According to r2SCAN+rVV10, the band of the symmetric C-H stretch of CH3 bonded to N (2 modes per cell) at the reacting site before the step O-H* + (O)2Hf(NEtMe)2* → (O)3Hf(NEtMe)* + HNEtMe (earlier: Hf(NEtMe)4 binds at O-H and loses NEtMe as HNEtMe, then the grafted group loses NEtMe as HNEtMe to another O-H) on amorphous SiO2 with 4.1 OH per nm² (1.5 nm² cell) (remark: one small patch, and a learned potential made the glass) has an average interatomic distance in the bonds that stretch of 1.099 Å and an interatomic force constant along the bond axis, from the Cartesian Hessian of 28.1 eV/Å².

At the DFT (PBEsol) level, the band of the C-H stretch of CH bonded to two C and three Mo (the lower in wavenumber of 2 such; one mode per cell) at the reacting site after the step Pt(MeCp)Me3 → Pt(MeCp)Me2* + Me* on bare Mo(110) (1.1 nm² cell) (remark: other bonds also changed, which the equation doesn't show; the product may have lower forms) shows an average interatomic distance in the bonds that stretch of 1.119 Å.

According to DFT (PBEsol), the band of the Si-Si stretch of SiH3 bonded to Si (mixed with the motion of the slab's own bonds; one mode per cell) at the reacting site after the step SiH3CH3(g) → SiH3* + CH3* (at the two atoms of one dimer (bare Si and bare Si)) on otherwise H-covered Si(001)-2×1 (2.4 nm² cell) (remark: the product may have lower forms) has an average interatomic distance in the bonds that stretch of 2.337 Å.

At the HSE06-D3(BJ) level, the band of the antisymmetric N-H stretch of weakly hydrogen-bonded NH2 bonded to Si (one mode per cell) at the reacting site after the step N-H* + RuCp2 → N-Ru(C5H5)* + CpH on β-Si3N4(0001) functionalized with NH2 at 6.0/nm² and NH at 6.0/nm² (1.5 nm² surface cell) (remark: the product may have lower forms) shows an average interatomic distance in the bonds that stretch of 1.007 Å.

According to rev-vdW-DF2, the band of the Si-O stretch of O bonded to Ga and Si (mixed with the Si-O stretch of OH bonded to Si; one mode per cell) at the reacting site after the step O-Si(SiCl3)Cl2* + H2O → O-Si(SiCl3)Cl(OH)* + HCl (earlier: Si2Cl6 binds at O-H and loses Cl as HCl; SiCl3 = trichlorosilyl) on amorphous InGaZnO4 with 6.9 OH per nm² (1.2 nm² cell) (remark: one small patch, and a learned potential made the glass; the product may have lower forms) has an average interatomic distance in the bonds that stretch of 1.615 Å.

At the rev-vdW-DF2 level, the band of the Hf-Cl stretch of Cl bonded to Hf (2 modes per cell) at the reacting site after the step O-HfCl3* + H2O → O-HfCl2(OH)* + HCl (earlier: HfCl4 binds at O-H and loses Cl as HCl) on hydroxylated monoclinic HfO2(-111) slab carrying 2.3 bridging and 2.3 terminal OH groups per square nanometer (1.3 nm² surface cell) (remark: the product may have lower forms) shows an average interatomic distance in the bonds that stretch of 2.358 Å.

At the DFT (PBEsol) level, the band of the antisymmetric N-C stretch of CH3 bonded to N (mixed with the rock of CH3 bonded to N; the 2nd highest in wavenumber of 3 such; one mode per cell) at the reacting site after the step Ti(NMe2)4 → Ti(NMe2)3* + NMe2* on adsorbate-free Ru(0001) (1.0 nm² surface cell) (remark: the product may have lower forms) shows an average interatomic distance in the bonds that stretch of 1.457 Å.